Calculated properties

- first transition state (TS1) for OH⁻ attack on Si(GeH₃)(OH)F-GeH₃ (a cluster representing SiGe) leading to Si–Ge bond rupture in water, 3 further explicit waters, etchant at 1 mol/L, associative path; at this point: Si-O forms and 2 H transfers: ωB97M-V/SMD//B3LYP-D4 WBI(Si–Ge_leaving) 0.91, intrinsic atomic orbital partial charge on the central silicon atom 1.21 e, partial charge on the leaving germanium from intrinsic atomic orbital analysis 0.16 e, Wiberg index for the partially formed Si-O bond 0.10
- the first transition state in the aqueous oxidation of the Si-Ge bond of Si(OH)2F-GeH3 (a cluster model of SiGe) by peracetic acid, 3 further explicit waters, etchant at 1 mol/L, multistep oxidation; at this point: Si-O forms and H transfer: ωB97M-V/SMD//B3LYP-D4 WBI(Si–Ge_leaving) 0.89, intrinsic atomic orbital partial charge on the central silicon atom 1.58 e, partial charge on the leaving germanium from intrinsic atomic orbital analysis 0.14 e, Wiberg index for the partially formed Si-O bond 0.21
- first transition state for oxidising the Si-Ge bond of the cluster Si(OH)₃-Ge(GeH₃)₃ (modelling SiGe) with HO₂⁻ in water, 3 further explicit waters, etchant at 1 mol/L, multistep oxidation; at this point: Si-O forms: ωB97M-V/SMD//B3LYP-D4 WBI(Si–Ge_leaving) 0.81, intrinsic atomic orbital partial charge on the central silicon atom 1.59 e, partial charge on the leaving germanium from intrinsic atomic orbital analysis -0.22 e, Wiberg index for the partially formed Si-O bond 0.24
- Si(OH)F₂-GeH₃ in water, pre-attack state, target bond denoted by the dash: ωB97M-V/SMD//B3LYP-D4 WBI(Si–Ge_leaving) 0.93, intrinsic atomic orbital partial charge on the central silicon atom 1.66 e, partial charge on the leaving germanium from intrinsic atomic orbital analysis 0.19 e, E_HOMO -10.792 eV, lowest virtual orbital energy ε_L (possibly a diffuse state) 0.798 eV